[DD-RSH-CAM] cubic La2O3 (space group Ia-3), interstitial Mg (remark: this charge state isn't settled): nearest-neighbor Mg-O distance (charge state +2) = 1.92 Å